When Tl3AlCl6 (Cmc21) is calculated with r2SCAN+rVV10, the calculated band gap is 3.8 eV.
When Nb2MoRu (P4/mmm, No. 123) is calculated with r2SCAN, the atomic volume is 16 A^3/atom.
When Ni2RhSe2 (P-1) is calculated with r2SCAN, the imaginary part of the dielectric constant due to interband transitions at 0.5 eV is 86, the imaginary part of the dielectric constant due to interband transitions at 0.75 eV is 56, the imaginary part of the dielectric constant due to interband transitions at 1 eV is 44, the imaginary part of the dielectric constant due to interband transitions at 1.25 eV is 38, the imaginary part of the dielectric constant due to interband transitions at 1.5 eV is 32 and the imaginary part of the dielectric constant due to interband transitions at 2 eV is 21.
We ran r2SCAN on Ca2ZrIr4Ge3 (P-4m2) and found that its density of states at the Fermi level with spin-orbit coupling is 0.47 per eV per atom.
When Sc2Ni15Ir2 (R-3m, No. 166) is calculated with r2SCAN, the avg. Bader charge (Sc) is 1.70 e, the avg. Bader charge (Ni) is -0.15 e and the avg. Bader charge (Ir) is -0.60 e.
We ran r2SCAN on HfCoZnAl (F-43m, No. 216) and found that its reflectivity at 450 nm is 47 %, its reflectivity at 550 nm is 50 %, its reflectivity at 633 nm is 49 % and its reflectivity at 650 nm is 49 %.
We ran r2SCAN+rVV10 on Tl5SbSe4Cl2 (Amm2) and found that its electron occupation of the 4p subshell per selenium atom is 4.5, its normalized first moment of the occupied Se 4p projected density of states about the VBM is -2.00 eV, its electron occupation of the 3p subshell per chlorine atom is 5.4 and its normalized first moment of the occupied Cl 3p projected density of states about the VBM is -2.51 eV.
We ran r2SCAN on SrCa3GeSi3 (Pmm2, No. 25) and found that its electric field gradient (EFG) Vzz at strontium nuclei is -1.43 ×10²¹ V/m², its EFG asymmetry (Sr) is 0.64, its magnitude of CQ(Sr) is 10.5 MHz, its highest nuclear quadrupole resonance frequency of strontium is 1.69 MHz, its electric field gradient (EFG) Vzz at germanium nuclei is -11.1 ×10²¹ V/m² and its EFG asymmetry (Ge) is 0.43.
We ran r2SCAN on CrTiS3 (R-3) and found that its electric field gradient (EFG) Vzz at chromium nuclei is -0.01 ×10²¹ V/m², its electric field gradient (EFG) Vzz at titanium nuclei is 0.40 ×10²¹ V/m², its EFG asymmetry (Ti) is 0.00, its magnitude of CQ(Ti) is 2.40 MHz, its highest nuclear quadrupole resonance frequency of titanium is 0.515 MHz and its electric field gradient (EFG) Vzz at sulfur nuclei is -4.58 ×10²¹ V/m².
When Ca2LaAg9 (R-3m, No. 166) is calculated with r2SCAN, the lightness in the CIE L*a*b* color space is 89, the CIELAB red-green coordinate a* is -2, the b* value is 11 and the CIELAB chroma is 12.
We ran r2SCAN on Cs2RbRhF6 (Fm-3m, No. 225) and found that its electron occupation of the 2p subshell per fluorine atom is 5.7 and its normalized first moment of the occupied F 2p projected density of states about the VBM is -3.96 eV.
When Sr2Zn(SeO3)3 (P-1) is calculated with r2SCAN, the electron mass 3° off the a-axis is 2.6 m_e, the electron effective mass at 6° from the normal to the ac plane is 4.3 m_e and the me* at 19° from c is 11 m_e.
When Zn2Fe3RhO8 (R-3m, No. 166) is calculated with r2SCAN+U, the pressure derivative of the band gap is -1.0 meV/GPa, the calculated band-gap deformation potential dE_g/d ln V is 0.20 eV, the calculated rate of change of the minimum vertical gap with the natural logarithm of volume is 0.22 eV, the volume dependence of the magnetic moment, ∂ln m/∂ln V is 0.03 and the bulk modulus (K) is 189 GPa.
We ran r2SCAN shifted to the HSE06 gap on laurionite-type Pb(OH)Br and found that its n (E ∥ a, λ = 589 nm) is 2.18, its refractive index nb at 589 nm is 2.23 and its refractive index n in the crystallographic c direction at λ = 589 nm is 2.27.
We ran r2SCAN on Al8Ge (I4/mmm, No. 139) and found that its imaginary part of the dielectric constant due to interband transitions at 0.5 eV is 214, its imaginary part of the dielectric constant due to interband transitions at 0.75 eV is 104, its imaginary part of the dielectric constant due to interband transitions at 1 eV is 68, its imaginary part of the dielectric constant due to interband transitions at 1.25 eV is 38, its imaginary part of the dielectric constant due to interband transitions at 1.5 eV is 37 and its imaginary part of the dielectric constant due to interband transitions at 2 eV is 30.
We ran r2SCAN on CaAgAu (Pnma) and found that its ΔHf is -0.6 eV atom⁻¹.